Calculated properties

r²SCAN (Freysoldt) run on polar HfO2 with an O_3c vacancy next to Mg (Δμ(O) = −2 eV) finished: energy depth of the first captured electron = 1.43 eV, U_eff = 0.480 eV, binding energy = 1.64 eV